Calculated properties

compound & symmetry & case & functional & remark & result \\
\hline
Co2Si & Pnma & randomly placed Co vacancies, 12.0 per 100 lattice sites, or 18% of the Co sites, begun with parallel moments, atoms at rest, averaged over directions, two spin channels in parallel & r2SCAN + Kubo-Greenwood on PBEsol geometries & spin mixing could raise it; the host has few or slow carriers, so it may be off severalfold; any ferromagnetism of this host is weak, and may not be real; a cell changed shape, which a film might not allow; this functional tends to overestimate metals' moments & residual resistivity 176 μΩ cm; residual resistivity per defect concentration 15 μΩ cm per % of sites \\
elementary step CH2CCH* + * → CHCCH* + H* on Rh(100) & - & - & RPBE//rev-vdW-DF2 & not checked against measurements & reaction energy (each species adsorbed separately) 0.32 eV \\
N adatom on the Ir(111) surface with an initial N areal density of 5.8 nm⁻² & - & surface cell area 1.03 nm² & rev-vdW-DF2 & - & net Bader charge on the adsorbate -0.70 e; work function change on adsorption 0.13 eV; highest harmonic wavenumber of the adsorbate 581 cm-1 \\
pristine monoclinic HfO2(-111) & - & surface Hf atom (bonded to 6 O and H; 0.9 Å below the adsorbate-free surface's top heavy atom; one of 2 alike) beside intact adsorbed trisilylamine, surface coverage 0.76 nm⁻² & r2SCAN ΔSCF on r2SCAN+rVV10 geometries & its lab check passed, but had no case like this; at best metastable, as a reacted form is lower; less sure for a transition metal in a compound & core-level Hf 4f7/2 binding-energy shift (relative to the substrate's own line) 0.06 eV; initial-state part of the Hf 4f7/2 shift (relative to the substrate's own line) 0.07 eV; final-state (screening) part of the Hf 4f7/2 shift (relative to the substrate's own line) -0.01 eV \\
a-Al3O3N & - & one Ne atom, at one cell's bottleneck, in a ring of 5 Al, 1 N and 4 O atoms, centred 1.8 Å from the nearest atom of the undisturbed glass, closest contact Ne to O 2.22 Å & rev-vdW-DF2 on r2SCAN+rVV10 geometries & not checked against measurements; a learned potential made the glass; bonds of the glass change & barrier to permeation (highest point of the easiest path through the glass, relative to the free gas) 2.28 eV; barrier to diffusion (highest point of the easiest path through the glass, relative to the lowest site) 1.29 eV \\
aqueous conversion of [Co(C2H3O2)2(H2O)4]⁺ (octahedral, singlet, ligand bound by 2 carboxyl O) to [Co(C2H3O2)(C2H4O2)(OH)(H2O)3]⁺ (octahedral, quintet, ligand bound by 2 carboxyl O, protonated at carboxyl O) & - & balanced by liquid water; ligand, in any protonation state: acetate & LC-ωPBE-D3(BJ)/SMD//B3LYP-D4 with no outer waters & not checked against measurements & standard Gibbs energy change at 25 °C 37.1 kJ/mol \\
surface reaction Ti(CH3)Cl3* → Ti(CH3)Cl2* + Cl* on the silicon-terminated (111) face of C54-phase TiSi2 at an initial CH3 coverage of 8.8 per nm² & - & surface cell area 1.36 nm² & harmonic transition-state theory on rev-vdW-DF2 & this method missed its lab check on clean surfaces' barriers; the barrier may be too high, as the path starts above the reactants' lowest state; the surface itself rearranges; the layer rearranges into a higher form than its reference, and a lower one may exist; may include a further rebuilding of the surface; may be too fast, as any rise to the separated fragments isn't counted & log10 of the reaction probability per collision from the gas (300 °C, if the layer doesn't block it) -19.3 \\
bare (010) surface of NiSi (space group Pnma, b < a and b < c) & - & C atom (in C2H6N; bonded to 3 H and N; one of 2 alike) of reacted Sn(NMe2)4 (split into C6H18N3Sn (on Ni and Si) and C2H6N (on Si)), surface coverage 0.44 nm⁻² & RPBE ΔSCF on r2SCAN+rVV10 geometries & its lab check passed, but had no case like this; the thin slab distorts; the surface is metastable, as it has a lower form; other products may be lower & core-level C 1s binding energy (from the Fermi level, calibrated to one measured line) 285.33 eV \\
CH3CH2I on Ru(0001) in the presence of preadsorbed Cp (1.9 × 10¹⁴ cm⁻²) & - & surface cell area 1.59 nm² & RPBE//rev-vdW-DF2 & the same calculation in rev-vdW-DF2 missed its lab check on clean surfaces; the clean surface's cell may differ in width & change in adsorption energy from the clean surface (positive if weaker) 0.34 eV \\
bare W(110) & - & C atom (bonded to 2 H and 2 C; C-C 1.52 Å) of intact adsorbed BuSH, coverage 0.88 per nm² & RPBE ΔSCF on r2SCAN+rVV10 geometries & its lab check passed, but had no case like this; at best metastable, as a reacted form is lower; the hole is probably overscreened in this small cell; a charge-transfer final state, so the main line may lie higher & core-level C 1s binding energy (from the Fermi level, calibrated to one measured line) 285.10 eV \\
one Zn atom on free-standing monolayer 1H-MoSe2 with O in place of one Se of the upper face & - & - & r2SCAN+rVV10 & not checked against measurements & barrier to pass through the sheet from where it lands (from above) 3.52 eV; barrier to pass through the sheet from where it lands (from below) 3.24 eV \\
amorphous InGaZnO4 & - & Zn atom (bonded to 4 O; 2.71 Å from the defect) at an O vacancy with one H 2.2 Å away (charge -1; as H on metal; the missing O was bonded to 1 Ga and 2 Zn; the metals nearest to the vacant site are Zn at 1.6 Å, Ga at 1.7 Å, Zn at 1.7 Å, Zn at 2.7 Å and Zn at 3.3 Å) & LAK on r2SCAN geometries & such values missed their lab check; a learned potential made the glass; it may ionize in a larger cell; metals trap two of the electrons, and in HSE06 such forms are almost never as stable as charge +1 & quadrupole coupling C_Q of ⁶⁷Zn 13.0 MHz \\
dissociation of adsorbed PH into adsorbed H and P on Cu(111) & - & - & RPBE//rev-vdW-DF2 & - & activation barrier from the adsorbed reactant 0.43 eV \\
Ga2O3 & R-3c & corundum-type structure, in shear on (0001) along [1-100], other stresses relaxed & DFT (r2SCAN) & - & true shear stress (at 1.4% shear strain) 1.20 GPa; true shear stress (at 3.5% shear strain) 2.89 GPa; true shear stress (at 7% shear strain) 5.47 GPa; true shear stress (at 10.5% shear strain) 7.62 GPa; true shear stress (at 14% shear strain) 9.04 GPa; true shear stress (at 14.9% shear strain) 9.21 GPa \\
amorphous Ga-Zn oxide (Ga:Zn = 1:2) & - & Zn atom (bonded to 4 O; 3.61 Å from the defect) at an O vacancy holding one H (charge +1; as H on metal; the missing O was bonded to 1 Ga and 3 Zn; nearest metals Ga at 1.9 Å, Zn at 2.0 Å, Zn at 2.5 Å, Zn at 2.6 Å and Zn at 3.5 Å) & DFT (r2SCAN) & such values missed their lab check; a learned potential made the glass & quadrupole coupling C_Q of ⁶⁷Zn -20.7 MHz; field-gradient asymmetry η 0.47 \\
amorphous In-Zn mixed oxide with a molar In-to-Zn ratio of 5:1 & - & O atom (bonded to 3 In; to 2 In and 1 Zn without the defect; 3.43 Å from the defect) at an O vacancy (charge +2; the missing O was bonded to 4 In; nearest metals In at 1.8 Å, In at 2.4 Å, In at 2.9 Å, In at 3.0 Å and Zn at 3.2 Å) & DFT (r2SCAN) & such values missed their lab check; a learned potential made the glass & quadrupole coupling C_Q of ¹⁷O 3.78 MHz; field-gradient asymmetry η 0.78 \\